With r2SCAN + spin-orbit coupling, we obtain for PbCl2-type ThS2 in Pnma a undoped Seebeck coefficient (a, 600 K) of -199 μV/K and a undoped Seebeck coefficient (b, 600 K) of 219 μV/K. With r2SCAN + spin-orbit coupling, we obtain for Ge3As2Te6 in R3m (remark: The undoped crystal's own electrons and holes change the coefficient by 10 μV/K or more up to 10²⁰ per cm³ at 300 K, up to 10²⁰ at 600 K and up to 10²⁰ at 900 K, and the second set's often at heavier doping and lower temperature too. Those values hang on the overlap, and on giving electrons and holes the same relaxation time. r2SCAN can close a real gap. HSE06 gives these bands no gap) a undoped Seebeck coefficient (c, 300 K) of 49 μV/K, a undoped Seebeck coefficient (c, 600 K) of 48 μV/K and a undoped Seebeck coefficient (c, 900 K) of 41 μV/K. Calculations on ordered Ge0.1875Si0.8125 in P1 with r2SCAN + spin-orbit coupling (remark: The undoped crystal's own electrons and holes change the coefficient by 10 μV/K or more up to 10¹⁹ per cm³ at 900 K, and the second set's often at heavier doping and lower temperature too. Those values hang on the gap, and on giving electrons and holes the same relaxation time. r2SCAN usually makes a gap too narrow. HSE06 gives these bands a gap of 1.06 eV) yield a undoped Seebeck coefficient (best conducting, 600 K) of -20 μV/K, a undoped Seebeck coefficient (best conducting, 900 K) of 4 μV/K, a undoped Seebeck coefficient (second, 900 K) of -6 μV/K and a undoped Seebeck coefficient (third, 900 K) of -11 μV/K. With HSE06 + spin-orbit coupling, we obtain for GeSi2As3 in C2/m a undoped Seebeck coefficient (best conducting, 600 K) of 11 μV/K. Calculations on Sn3SeS3 in P2_1/m with r2SCAN + spin-orbit coupling (remark: The undoped crystal's own electrons and holes change the coefficient by 10 μV/K or more up to 10¹⁹ per cm³ at 300 K, up to 10²⁰ at 600 K and up to 10²⁰ at 900 K, and the second set's often at heavier doping and lower temperature too. Those values, of which some even have their sign reversed, hang on the overlap, and on giving electrons and holes the same relaxation time. r2SCAN can close a real gap. HSE06 gives these bands a gap of 0.20 eV) yield a undoped Seebeck coefficient (second, 300 K) of 15 μV/K. Calculations on AsTeSe3 in P2_1/m with r2SCAN + spin-orbit coupling (remark: The undoped crystal's own electrons and holes change the coefficient by 10 μV/K or more up to 10²¹ per cm³ at 300 K, up to 10²¹ at 600 K and up to 10²¹ at 900 K, and the second set's often at heavier doping and lower temperature too. Those values hang on the overlap, and on giving electrons and holes the same relaxation time. r2SCAN can close a real gap. HSE06 gives these bands no gap) yield a undoped Seebeck coefficient (best conducting, 900 K) of 4 μV/K, a undoped Seebeck coefficient (second, 300 K) of -2 μV/K, a undoped Seebeck coefficient (second, 600 K) of -2 μV/K and a undoped Seebeck coefficient (second, 900 K) of 0 μV/K. Calculations on Y3SbO3 in C2/m with HSE06 + spin-orbit coupling yield a undoped Seebeck coefficient (second, 600 K) of -22 μV/K. Calculations on Ca2Ga2Se2S3 in P-3m1 with HSE06 + spin-orbit coupling yield a undoped Seebeck coefficient (900 K) of -806 μV/K. Calculations on BaMg2Pb2 in P4/nmm with r2SCAN + spin-orbit coupling (remark: The undoped crystal's own electrons and holes change the coefficient by 10 μV/K or more up to 10²¹ per cm³ at 300 K, up to 10²¹ at 600 K and up to 10²¹ at 900 K, and the second set's often at heavier doping and lower temperature too. Those values, of which some even have their sign reversed, hang on the overlap, and on giving electrons and holes the same relaxation time. r2SCAN can close a real gap. HSE06 gives these bands no gap) yield a undoped Seebeck coefficient (a, 300 K) of -19 μV/K. Calculations on K5CuSb2 in R-3m with r2SCAN + spin-orbit coupling (remark: The undoped crystal's own electrons and holes change the coefficient by 10 μV/K or more up to 10¹⁸ per cm³ at 900 K, and the second set's often at heavier doping and lower temperature too. Those values hang on the gap, and on giving electrons and holes the same relaxation time. r2SCAN usually makes a gap too narrow. HSE06 gives these bands a gap of 1.34 eV) yield a undoped Seebeck coefficient (a, 600 K) of -915 μV/K and a undoped Seebeck coefficient (c, 600 K) of -960 μV/K. With HSE06 + spin-orbit coupling, we obtain for EuGe2-type BaSi2 a undoped Seebeck coefficient (300 K) of -1 μV/K, a undoped Seebeck coefficient (600 K) of -4 μV/K and a undoped Seebeck coefficient (900 K) of -7 μV/K. Calculations on Sc2Pt3Si2 in Pbam with r2SCAN + spin-orbit coupling (remark: The undoped crystal's own electrons and holes change the coefficient by 10 μV/K or more up to 10²¹ per cm³ at 300 K, up to 10²¹ at 600 K and up to 10²¹ at 900 K, and the second set's often at heavier doping and lower temperature too. Those values hang on the overlap, and on giving electrons and holes the same relaxation time. HSE06 gives these bands no gap) yield a undoped Seebeck coefficient (300 K) of 9 μV/K. Calculations on Ag3AsSe4 in I-42m with HSE06 + spin-orbit coupling yield a undoped Seebeck coefficient (300 K) of -726 μV/K, a undoped Seebeck coefficient (600 K) of -342 μV/K and a undoped Seebeck coefficient (900 K) of -215 μV/K. Calculations on La6CrO12 in R-3 with HSE06 + spin-orbit coupling (remark: The holes are so heavy that they may hop rather than move in bands, which the calculation assumes) yield a undoped Seebeck coefficient (a, 900 K) of 914 μV/K and a undoped Seebeck coefficient (c, 900 K) of 720 μV/K. With r2SCAN + spin-orbit coupling, we obtain for ordered Na0.5Li1.5Si3 in Pnma (remark: The undoped crystal's own electrons and holes change the coefficient by 10 μV/K or more up to 10¹⁸ per cm³ at 300 K, up to 10¹⁹ at 600 K and up to 10²⁰ at 900 K, and the second set's often at heavier doping and lower temperature too. Those values hang on the gap, and on giving electrons and holes the same relaxation time. r2SCAN usually makes a gap too narrow. HSE06 gives these bands a gap of 0.47 eV) a undoped Seebeck coefficient (c, 900 K) of 39 μV/K. Calculations on BaLaAgTeS2 in Cmcm with HSE06 + spin-orbit coupling yield a undoped Seebeck coefficient (900 K) of 24 μV/K. Calculations on Ca4Bi2O in I4/mmm with HSE06 + spin-orbit coupling yield a undoped Seebeck coefficient (600 K) of 6 μV/K. Calculations on 6-MnP4 in P-1 with r2SCAN + spin-orbit coupling (remark: The undoped crystal's own electrons and holes change the coefficient by 10 μV/K or more up to 10¹⁸ per cm³ at 600 K and up to 10¹⁹ at 900 K, and the second set's often at heavier doping and lower temperature too. Those values hang on the gap, and on giving electrons and holes the same relaxation time. r2SCAN usually makes a gap too narrow) yield a undoped Seebeck coefficient (best conducting, 300 K) of 236 μV/K, a undoped Seebeck coefficient (second, 300 K) of 482 μV/K and a undoped Seebeck coefficient (second, 900 K) of 16 μV/K. Calculations on BaAuTeF in P4/nmm with HSE06 + spin-orbit coupling yield a undoped Seebeck coefficient (a, 600 K) of -212 μV/K and a undoped Seebeck coefficient (c, 600 K) of -1225 μV/K. With HSE06 + spin-orbit coupling, we obtain for LaAuSb2 in P4/nmm a undoped Seebeck coefficient (300 K) of -12 μV/K, a undoped Seebeck coefficient (600 K) of -21 μV/K and a undoped Seebeck coefficient (900 K) of -25 μV/K. With r2SCAN + spin-orbit coupling, we obtain for CsNdTe2 in R-3m a undoped Seebeck coefficient (600 K) of -95 μV/K. Calculations on Ca2CdAs2 in Cmc2_1 with r2SCAN + spin-orbit coupling yield a undoped Seebeck coefficient (600 K) of -431 μV/K. With r2SCAN + spin-orbit coupling, we obtain for P2S7 in P-1 a undoped Seebeck coefficient (900 K) of -274 μV/K. Calculations on SrZrSe3 in Pnma with HSE06 + spin-orbit coupling yield a undoped Seebeck coefficient (c, 300 K) of 132 μV/K.